Simulation summary

Crystal & Space group & System & Theory & Remark & Result \\
\hline
SiCl adsorbed on Mo(110) precovered with 14.3 Si per nm² & - & 1.12 nm² cell & RPBE//rev-vdW-DF2 & the same calculation in rev-vdW-DF2 missed its lab check on clean surfaces; an adsorbed state may be short-lived & change in adsorption energy relative to the clean surface (positive = weaker binding) 1.25 eV \\
reaction Ru(acac)2(CO)2* → Ru(CH3C(O)CHC(CH2)O)(acac)(CO)2* + H* on Ru(0001) precovered with 15.7 Si per nm² & - & 1.59 nm² cell, acac: acetylacetonate & r²SCAN+rVV10//rev-vdW-DF2 & the same calculation in rev-vdW-DF2 missed its lab check on clean surfaces' barriers; an adsorbed state may be short-lived; the search may have missed a lower arrangement of the layer; the barrier may be too low, as DFT didn't follow the whole path & E_a,rev (from separately adsorbed products) 3.61 eV \\
a free-standing (01-12) film of 8 cation layers cut from α (corundum, R-3c) Ga2O3 & - & indexed on a 5.0 × 5.0 × 13.4 Å cell, bare & one-shot HSE06 on r²SCAN+rVV10 orbitals and geometries & not checked against measurements; the k-mesh can miss a band edge & E_ea relative to the bulk conduction-band edge (mean of both sides) 3.50 eV \\
(2×1)-reconstructed Si0.5Ge0.5(100) surface with every dimer atom capped by a single H, after adsorbing 13.1 × 10¹⁴ O atoms/cm² & - & removal of one surface atom as SiO(g), 1.23 nm² surface cell & HSE06//r²SCAN+rVV10 & not checked against measurements; a rebuilt layer, which a real surface needn't reach; an upper bound; one random arrangement of the alloy & energy required for removal at the least strongly held site found, any ligands being taken from the surface 5.40 eV \\
gas-phase reaction MgFCl⁻ → MgF⁻ + Cl & - & - & ωB97M-V//ωB97X-D3(BJ) & not checked against measurements & fragmentation energy at 0 K 4.17 eV \\
free pair of neutral silicon and niobium atoms & - & lowest of the calculated electronic states & scalar-relativistic r²SCAN & - & E(next) − E(lowest) for the electron configurations found at R = 0.2 Å 0.53 eV; E(next) − E(lowest) for the electron configurations found at R = 0.25 Å 0.61 eV; E(next) − E(lowest) for the electron configurations found at R = 0.3 Å 0.72 eV; E(next) − E(lowest) for the electron configurations found at R = 0.35 Å 0.91 eV; E(next) − E(lowest) for the electron configurations found at R = 0.9 Å 0.80 eV; E(next) − E(lowest) for the electron configurations found at R = 1 Å 0.65 eV \\
TiSi2 & Fddd & free-standing 0.64 nm thick (001) film, with a the shortest axis and c the longest, 3 atomic layers & PBEsol on rescaled r²SCAN geometries & this method missed its lab check on elements' work functions & workfunction ϕ 3.85 eV \\
amorphous indium zinc oxide with an atomic In:Zn ratio of 1:5 & - & O atom (bonded to 1 In and 3 Zn; 3.06 Å from the defect) at interstitial H (charge +1; as a hydroxyl; nearest metals Zn at 2.5 Å, Zn at 2.5 Å, Zn at 2.6 Å, Zn at 2.7 Å and Zn at 2.8 Å) & LAK on r²SCAN geometries & such values missed their lab check; a learned potential made the glass; includes a lasting rearrangement of the glass; the sign means little, as η is near 1 & ¹⁷O quadrupolar coupling constant C_Q -3.06 MHz \\
M-phase (P21/c) HfO2 (-111) film with 5 layers of metal ions and vacuum on both sides & - & surface loading of 4 H2O for every 44 Å² of each face & r²SCAN+rVV10 & not checked against measurements; some molecules are loosely bound and turn easily; sensitive to the arrangement of H & mean length of the bonds from μ_2-OH to cations on the higher-vacuum-level face 2.16 Å; atoms-in-molecules (AIM) charge averaged over OH species bonded to 2 cations on the face with the higher-lying vacuum level -0.69 e; mean Bader charge of H2O bound to no cations (at the face with the higher vacuum level) -0.01 e; mean bond distance of H2O attached to 1 cation on the side with the higher vacuum level 2.31 Å; average Bader charge of H2O bonded to 1 cation on the surface with the higher vacuum level 0.01 e \\
gaseous GeOCl & - & name: chlorooxogermanium & binary-encounter-Bethe (BEB) theory on Hartree-Fock orbitals with an ωB97M-V threshold & its ionization threshold is unsure & maximum total electron-impact ionization cross section 7.18 Å² \\
hydroxylated α-cristobalite SiO2(101) (single silanols, 4.9 OH/nm²) & - & surface O atom (bonded to Si, and to In of the adsorbate; accepting an H bond from O; 0.3 Å below the adsorbate-free surface's top heavy atom) beside the adsorbed product of the step O-InMe2* + O3 → O-InMe(CH2-OOOH)* (earlier: InMe3 binds at O-H and loses Me as CH4), adsorbate coverage of 0.61 per nm² & r²SCAN on r²SCAN+rVV10 geometries & the product may have lower forms & Q_Bader of O (ground state) -1.50 e; QTAIM charge of O in the presence of the core hole, including the hole's charge -0.86 e \\
first intermediate in the aqueous cleavage of the Si-O bond of C6H18O3Si3 (SMILES C[Si]1(C)O[Si](C)(C)[O:2][Si:1](C)(C)O1, between its mapped atoms) by acid hydrolysis with H3O⁺ & - & 3 further explicit waters, etchant at 1 mol/L, associative path; at this point: adduct & ωB97M-V/SMD//B3LYP-D4 & - & Si-O Wiberg bond order (bond to the leaving group) 0.72; partial charge on the central Si from IAO population analysis 1.64 e; IAO partial charge of the leaving oxygen atom -0.98 e \\
clean (0001)-oriented α-Al2O3 surface & - & surface O atom (bonded to 2 Al, and to Si of the adsorbate; 0.3 Å above the adsorbate-free surface's top heavy atom) beside reacted SiH3(NEt2) (split into C4H12NSi (on Al and O) and H (on Al)), adsorbate coverage of 0.73 per nm² & r²SCAN ΔSCF on r²SCAN+rVV10 geometries & its lab check passed, but had no case like this; other products may be lower & O 1s binding energy (referenced to the vacuum level of the adsorbate-free surface, calibrated to one measured line) 536.91 eV; O 1s binding energy shift relative to the substrate peak 1.57 eV; initial-state component of the O 1s binding energy shift with respect to the substrate line 1.49 eV; final-state relaxation term in BE(O 1s) − BE(substrate O 1s) 0.08 eV \\
cubic boron nitride & F-43m & Sb_B, 1E20 defects/cc, defect charge +2, free-carrier scattering off & r²SCAN + T-matrix and Boltzmann transport & this method missed its lab check on dopants that give free carriers; the defect's scattering is probably a little low & mean inverse phonon lifetime at 3 THz from defect-induced force-constant changes alone 0.17 ns⁻¹; mean inverse phonon lifetime at 4 THz from defect-induced force-constant changes alone 0.58 ns⁻¹; mean inverse phonon lifetime at 6 THz from defect-induced force-constant changes alone 3.6 ns⁻¹; mean inverse phonon lifetime at 8 THz from defect-induced force-constant changes alone 15 ns⁻¹; mean inverse phonon lifetime at 12 THz from defect-induced force-constant changes alone 160 ns⁻¹; mean inverse phonon lifetime at 16 THz from defect-induced force-constant changes alone 130 ns⁻¹ \\
amorphous indium gallium zinc oxide with an atomic ratio of In:Ga:Zn = 4:1:1 & - & In atom (bonded to 4 O; to 5 O without the defect; 2.16 Å from the defect) at an O vacancy (charge +2; the missing O was bonded to 4 In; nearest metals In at 2.2 Å, In at 2.2 Å, In at 2.7 Å, In at 3.4 Å and In at 3.7 Å) & LAK on r²SCAN geometries & such values missed their lab check, which had only other elements; a learned potential made the glass; includes a lasting rearrangement of the glass & C_Q (e²qQ/h) of ¹¹⁵In 186 MHz \\
triclinic ordered Hf0.5Zr0.5O2 & P-1 & Br_O, ordered alloy, Wyckoff position 2i with 1 Hf, 2 Zr and 1 O neighbors at an average distance of 2.20 Å & HSE & a further charge may be stable; this method missed its lab check & q_max (stable charge states) 1 e; minimum stable charge state 0.00 e \\